Simulation summary

Crystal  Symmetry  Method  Result
Ti$_{6}$In$_{2}$CN  Fm$\bar{3}$m, no. 225  r²SCAN  DOS within ~0.4 eV of E$_{F}$ 0.900 states/eV per atom; Hill shear modulus 65.39 GPa; aggregate Young's modulus Y (VRH) 172.7 GPa; maximum zone-centre vibrational frequency of the computational cell 623.8 1/cm; mixing energy relative to Ti$_{3}$InN and Ti$_{3}$InC in the Pm$\bar{3}$m structure -4.787 meV atom⁻¹; Hill-averaged Poisson ratio 0.321
TiNbSi4C6  Pmm2  r²SCAN+SOC  DOS within ~0.4 eV of E$_{F}$ 0.199 states/eV per atom